Computed values

According to DFT-r2SCAN, SiC (space group No. 216) (stretched along [100] with all other stress components relaxed to a constant 4 GPa hydrostatic pressure, stress and strain in excess of their hydrostatic values) has a true stress at 30% tensile strain of 101.3 GPa, a true stress at 32.5% tensile strain of 104.2 GPa, a true stress at 35% tensile strain of 105.1 GPa, a true stress at 37.5% tensile strain of 103.8 GPa and a true stress at 40% tensile strain of 100.6 GPa.

At the r²SCAN+rVV10 level, a gain peak (mostly the antisymmetric Ge-H stretch of GeH3 bonded to Ge) in the infrared difference spectrum (after less before, reacting groups only, field normal to the surface, 20 cm-1 line width) of the step GeH4(g) → GeH3* + H* (at neighbouring atoms of two dimers in one row (bare Ge and bare Ge)) on pristine Si(001)(2×1) (computational cell 2.4 nm² in area) (remark: not checked against measurements; the product may have lower forms) shows a ΔI_IR gained per cell (equal-height single line) of 12 km/mol.

At the r²SCAN+rVV10 level, the reaction O-VCl3* + H2O + H2O → O-VCl2(OH)* + HCl + H2O (co-reactant's ligand exchange; following O-H* + VCl4 → O-VCl3* + HCl; the grafted V is bonded to one O and one OH of the surface) on α-cristobalite SiO2(101) terminated by 4.9 non-geminal single silanol groups per nm² (slab model with a 1.63 nm² lateral cell) shows a lower bound on ν‡ (imaginary mode, absolute value) of 160 cm⁻¹.

According to r²SCAN+rVV10//rev-vdW-DF2, the SiH3CH3 adsorbate on the CoSi(100) slab with mixed Co–Si termination and a pre-existing adlayer of 6.8 CH3 units per nm² (slab area 1.17 × 10⁻¹⁴ cm² per cell) (remark: the same calculation in rev-vdW-DF2 missed its lab check on clean surfaces; it may split as it lands; the slab's lower magnetic state isn't used) has a change in adsorbate binding energy from the clean surface (positive = weakened, negative = strengthened) of 0.89 eV.